DFT results

With HSE06, we obtain for chlorine on the carbon site in 4H-SiC (4H polytype, charge +2, spin 1/2, on the hexagonal site of C, about Cs symmetry, nucleus: Cl with 4 Si at 2.26 to 2.50 Å, part of the defect, 2.5 Å from the atom with the most spin) (remark: the isotropic part lacks core polarization; in a test radical the isotropic part was over 25% off the all-electron value) a ³⁵Cl principal hyperfine coupling constant of smallest magnitude of 64.8 MHz, a chlorine-35 hyperfine interaction principal value of second-largest magnitude of 65.4 MHz and a chlorine-35 hyperfine interaction principal value of greatest magnitude of 70.4 MHz. With HSE06, we obtain for chlorine at a substitutional site in diamond cubic Si (charge +2, spin 1/2, about C2v symmetry, nucleus: Cl with 2 Si at 2.39 to 2.47 Å, part of the defect, 2.97 Å from the atom with the most spin) (remark: the isotropic part lacks core polarization; in a test radical the isotropic part was over 25% off the all-electron value) a ³⁵Cl principal hyperfine coupling constant of smallest magnitude of 252 MHz, a chlorine-35 hyperfine interaction principal value of second-largest magnitude of 254 MHz and a chlorine-35 hyperfine interaction principal value of greatest magnitude of 254 MHz.